We ran PET-OMAD-S (machine-learned potential) on Sn3Si5 (space group Pmm2) and found that its ΔH_f is 0.1 eV per atom. We ran vdW-DF-cx on LaYAl2 (space group P4/mmm, tetragonal) (remark: doubtful: it includes the strain energy of another functional's geometry) and found that its ΔH_f is -0.4 eV per atom. When Y2AsSb (space group P3m1) is calculated with hybrid DFT (HSE06) (remark: doubtful: it includes the strain energy of another functional's geometry), the ΔH_f is -1.5 eV per atom. When Hf5In2Sn (space group I4/mmm, tetragonal) is calculated with DFT (PBEsol), the ΔH_f is -0.3 eV per atom. When In3BNAs3 (space group R3m) is calculated with DFT (PBEsol), the ΔH_f is 0.6 eV per atom. We ran hybrid DFT (HSE06) on niobium trialuminide (space group Pmm2, orthorhombic) (remark: doubtful: it includes the strain energy of another functional's geometry) and found that its ΔH_f is -0.3 eV per atom. In the lab, NbAl3 (I4/mmm) shows a formation enthalpy of -28.4 kcal/mol (298 K). When HfFeBC (space group P4/nmm, tetragonal) is calculated with DFT-LDA (remark: not the ground state; doubtful: it includes the strain energy of another functional's geometry), the ΔH_f is -0.6 eV per atom. When Ca5In4Al (space group P4/mmm) is calculated with rev-vdW-DF2 (remark: doubtful: it includes the strain energy of another functional's geometry), the ΔH_f is -0.5 eV per atom. When V2CoNi2Si4 (space group P3m1, trigonal) is calculated with SCAN (remark: doubtful: it includes the strain energy of another functional's geometry), the ΔH_f is -0.2 eV per atom. We ran PET-OMAD-S (machine-learned potential) on KTlBa2Br6 (space group R3, rhombohedral) and found that its ΔH_f is -1.9 eV per atom. We ran MS-B86bl on Na2BiFeO4 (space group P2/m) (remark: doubtful: it includes the strain energy of another functional's geometry) and found that its ΔH_f is -1.2 eV per atom. We ran hybrid DFT (HSE06) on GeSi10C5 (space group P3m1, trigonal) (remark: doubtful: it includes the strain energy of another functional's geometry) and found that its ΔH_f is 0.7 eV per atom. When Ti7W6 (space group R-3m, rhombohedral) is calculated with rVV10 (remark: doubtful: it includes the strain energy of another functional's geometry), the ΔH_f is 0.1 eV per atom. When Ti4CrN4 (space group I4/m, tetragonal) is calculated with BEEF-vdW, the ΔH_f is -1.4 eV per atom. We ran rSCAN on InGa4AlP6 (space group Pmm2, orthorhombic) (remark: doubtful: it includes the strain energy of another functional's geometry) and found that its ΔH_f is -0.5 eV per atom. We ran DFT (PBEsol) on MnCu2NiTe4 (space group P-42m, tetragonal) and found that its ΔH_f is -0.1 eV per atom. We ran DFT (PBEsol) on Mg2AuAlTe4 (space group I-42m, tetragonal) and found that its ΔH_f is -0.5 eV per atom. We ran rMS-RPBEl on V4MnIr5 (space group P4/mmm, tetragonal) (remark: doubtful: it includes the strain energy of another functional's geometry) and found that its ΔH_f is -0.5 eV per atom. When BaCaCdP2 (space group Cmc21) is calculated with DFT (r2SCAN), the ΔH_f is -1.1 eV per atom. When YPd2Mg3 (space group P6/mmm) is calculated with r2SCAN-L, the ΔH_f is -0.5 eV per atom. We ran DFT (PBEsol) on NbIrCoCu (space group F-43m, cubic) and found that its ΔH_f is -0.2 eV per atom. We ran revTPSS on Mg3AsCl3 (space group Pm) (remark: doubtful: it includes the strain energy of another functional's geometry) and found that its ΔH_f is -1.3 eV per atom. When BiInF6 (space group P-3) is calculated with WC (remark: doubtful: it includes the strain energy of another functional's geometry), the ΔH_f is -2.5 eV per atom. We ran DFT (r2SCAN) on FeIr4Zn2Sn (space group P4/mmm, tetragonal) and found that its ΔH_f is -0.2 eV per atom. When BeMg3SeTe3 (space group Amm2) is calculated with hybrid DFT (HSE06), the ΔH_f is -1.0 eV per atom. When Zr4RuRh (space group P4/mmm, tetragonal) is calculated with DFT (PBEsol), the ΔH_f is -0.5 eV per atom. We ran SevenNet-0 (machine-learned potential) on Mo2AlN (space group P63/mmc, hexagonal) (remark: doubtful: it relaxed to a cell whose proportions differ from the given one's by over 8%) and found that its ΔH_f is -0.4 eV per atom. We ran DFT (PBEsol) on K2CuAuI6 (space group I4/mmm, tetragonal) and found that its ΔH_f is -0.8 eV per atom. We ran DFT (r2SCAN) on Al7N3As3Sb (space group Imm2) and found that its ΔH_f is -0.6 eV per atom. We ran PET-MAD-S 1.6 (machine-learned potential) on Mg3PdGa3Sn2 (space group P-62m, hexagonal) and found that its ΔH_f is -0.2 eV per atom. We ran PET-OMat-S (machine-learned potential) on CdCuAs (space group I41md) and found that its ΔH_f is 0.1 eV per atom. When FeCoCd (space group P63/mmc, hexagonal) is calculated with TM (remark: doubtful: it includes the strain energy of another functional's geometry), the ΔH_f is 0.4 eV per atom.